* Ta6CN2 in P-31m, no. 162: r2SCAN calculated energy band gap 0.00 eV
* Ir2RhPt in I-4m2: HSEsol calculated energy band gap 0.00 eV
* ScY2MgP in P4/mmm, no. 123: HISS calculated energy band gap 0.00 eV
* IrCsTe2 in R-3m, no. 166, +2.25% uniaxial strain along [0001], other dimensions held: PBEsol calculated energy band gap 0.80 eV